Q: What does DFT (r2SCAN) give for Ba4RhAsBrCl (P2/m, monoclinic) (remark: doubtful)?
A: The mean electronic relative permittivity is 6.417 and the long-wavelength refractive index (mean over directions) is 2.533.

Q: What does r2SCAN+D4 give for Cs6Au2IBr3 (C2)?
A: The mean electronic relative permittivity is 2.813 and the long-wavelength refractive index (mean over directions) is 1.677.

Task: estimate the EV93 result for Sr2BiSbO6 (R-3, rhombohedral).
Answer: mean electronic relative permittivity 4.708, long-wavelength refractive index (mean over directions) 2.170 and birefringence (extraordinary less ordinary index) -0.089

Q: What does DFT (LDA) give for MgAl2Se4 (P-42m)?
A: The mean electronic relative permittivity is 5.827, the long-wavelength refractive index (mean over directions) is 2.414 and the birefringence (extraordinary less ordinary index) is -0.076.

Task: estimate the DFT-PBEsol result for CsRb2InCl4 (P2/m, monoclinic).
Answer: mean electronic relative permittivity 2.919 and long-wavelength refractive index (mean over directions) 1.708

Q: What does HLE16 give for ordered CsIn0.5Ga0.5Se2 (C2, monoclinic)?
A: The mean electronic relative permittivity is 3.393 and the long-wavelength refractive index (mean over directions) is 1.842.

Task: estimate the DFT-PBEsol result for Rb2KInI2Br2 (P2/m).
Answer: mean electronic relative permittivity 3.432 and long-wavelength refractive index (mean over directions) 1.853

Task: estimate the DFT (r2SCAN) result for K3H3Br2ClI3 (P1).
Answer: mean electronic relative permittivity 2.520 and long-wavelength refractive index (mean over directions) 1.588

Task: estimate the DFT-PBEsol result for ordered Mg0.2Cd0.8Se (I-4, tetragonal) (remark: doubtful).
Answer: mean electronic relative permittivity 7.006 and long-wavelength refractive index (mean over directions) 2.647

Task: estimate the DFT (r2SCAN) result for CaMg3Bi2N6 (P1) (remark: doubtful).
Answer: mean electronic relative permittivity 6.558 and long-wavelength refractive index (mean over directions) 2.561

Q: What does DFT-PBEsol give for Ca2Si3GeO10 (P-1)?
A: The mean electronic relative permittivity is 3.430 and the long-wavelength refractive index (mean over directions) is 1.852.

Task: estimate the HLE16 result for Rb2PdF2Br2 (Pmm2, orthorhombic).
Answer: mean electronic relative permittivity 2.428 and long-wavelength refractive index (mean over directions) 1.558

Q: What does DFT (r2SCAN) give for CsLuS2O8 (P-3m1)?
A: The mean electronic relative permittivity is 2.342, the long-wavelength refractive index (mean over directions) is 1.530 and the birefringence (extraordinary less ordinary index) is -0.018.

Task: estimate the DFT (r2SCAN) result for ordered TlCl0.4Br0.6 (C2/m, monoclinic).
Answer: mean electronic relative permittivity 4.353 and long-wavelength refractive index (mean over directions) 2.086

Task: estimate the DFT-PBEsol result for In2Ga2SeS3 (Pm) (remark: doubtful).
Answer: mean electronic relative permittivity 8.587 and long-wavelength refractive index (mean over directions) 2.930

Task: estimate the DFT-PBEsol result for KSnSe2S (P-1) (remark: doubtful).
Answer: mean electronic relative permittivity 6.561 and long-wavelength refractive index (mean over directions) 2.561